BEEF-vdW on rev-vdW-DF2 geometries run on Au(111) (clean surface), ordered monolayer of the thiol C2H6S (R-SH → RS* + ½ H2, R = ethyl), coverage 4.58 molecules nm⁻², 1 per surface cell (remark: not checked against measurements; without the herringbone reconstruction) finished: bare-surface work function Φ0 = 5.34 eV
r2SCAN + T-matrix and Boltzmann transport run on B1 MgO, Y_Mg defect, net charge +1 per defect, number density 1 x 10^20/cm^3, scattering by free charge carriers excluded (remark: this method missed its lab check on dopants that give free carriers; the defect's scattering is probably a little low) finished: suppression of the phonon thermal conductivity at room temperature = 26 %, excess thermal resistivity at room temperature = 6.6 m K/kW
HISS run on 4H-SiC [P63mc], Ir on Si's site, on the hexagonal site of Si, net spin 2 μB at charge -1 and 3 μB at charge -2 (remark: such barriers missed their lab check, and real ones can be far lower) finished: classical barrier to electron trapping by the defect in charge state -1, from configuration-coordinate curves = 0.06 eV, Marcus electron-capture barrier, q = -1 = 0.06 eV
r2SCAN+rVV10//rev-vdW-DF2 run on an adlayer of atomic Si on Si-terminated IrSi(011) (axes b < a < c), 1.57 nm² cell (remark: not checked against measurements) finished: E_form per adsorbate (mean, 0.6 nm⁻², reference states SiH4(g), H2(g)) = -0.68 eV, E_form per adsorbate (mean, 2.5 nm⁻², reference states SiH4(g), H2(g)) = -0.61 eV, E_form per adsorbate (mean, 7.6 nm⁻², reference states SiH4(g), H2(g)) = -0.52 eV, E_form per adsorbate (mean, 10.2 nm⁻², reference states SiH4(g), H2(g)) = -0.43 eV, E_form per adsorbate (mean, 12.7 nm⁻², reference states SiH4(g), H2(g)) = -0.37 eV, E_form per adsorbate (mean, 16.5 nm⁻², reference states SiH4(g), H2(g)) = -0.28 eV
RPBE//r2SCAN+rVV10 run on bare amorphous HfO2, etch step *OH + *OH → *O + H2O(g) (H2O forming from OH and a neighbouring OH; once the site has reacted with 2 HCl), 1.19 nm² cell (remark: not checked against measurements; one patch of a glass that a learned potential made; the initial surface may have a lower form) finished: reaction energy to the separated products = 1.31 eV, ΔE_rxn (to adsorbed products) = 0.85 eV
rev-vdW-DF2 run on *CH3CH2I → *CH2CH2I + *H over Ir(111) (remark: not checked against measurements) finished: ΔE_rxn (species adsorbed separately) = -0.15 eV
hybrid DFT (HSE06) run on zinc-blende GaP [No. 216], Si_Ga-V_P, minimum-energy configuration at every charge state (remark: it may have changed its form; not checked against measurements) finished: formation energy shift for q = 0 under -2% in-plane biaxial strain on (001), energetically preferred orientation = -560 meV
transition-state theory on optB88-vdW//r2SCAN+rVV10 run on clean C54-TiSi2(001), trichloro(cyclopentadienyl)hafnium adsorbed, A = 1.57 nm² per cell (remark: not checked against measurements; includes a rearrangement of the surface; the slab has a lower form) finished: Arrhenius desorption activation energy of the intact molecule at 250 °C = 2.74 eV, lg(k_des/s⁻¹), molecular desorption, T = 150 °C = -13.3, lg(k_des/s⁻¹), molecular desorption, T = 250 °C = -7.1, lg(k_des/s⁻¹), molecular desorption, T = 350 °C = -2.8, lg(k_des/s⁻¹), molecular desorption, T = 450 °C = 0.2
r2SCAN+rVV10 run on HF-adsorbed a-Al2O3 (7.2 HF/nm², initially bare surface), surface area of 1.11 nm² per cell (remark: a rebuilt layer, which a real surface needn't reach; one patch of a glass that a learned potential made) finished: q_F from Bader charge analysis, averaged over added F with 1 Al in the first coordination shell = -0.88 e, average F–Al bond length of added F bonded to 1 Al = 1.666 Å
ωB97M-V//ωB97X-D3(BJ) run on gas-phase dissociation SiMe2(NHtBu)⁻ → SiMe2 + NHtBu⁻ (remark: not checked against measurements) finished: 0 K dissociation energy = 3.25 eV
r2SCAN+rVV10 run on ZrO2, polar orthorhombic phase (Pca21), (001) thin film, +1% biaxial misfit strain, collective polarization reversal with O²⁻ moving across the cation layers, via space group Pbcm finished: mean anion travel with respect to the cation sublattice = 0.708 Å, Z* of an anion averaged over its travel = -2.06 e
r2SCAN+rVV10 run on native oxide of tungsten, modeled as amorphous WO3 with 4.1 OH per nm², reaction O-H* + Mo(C6H6)2 → O-Mo(C6H6)(C6H6·H)*, A = 1.46 nm² per cell (remark: not checked against measurements; a structure isn't fully relaxed; one patch of a glass that a learned potential made) finished: reaction energy with the products still adsorbed, referenced to the separated reactants = -1.10 eV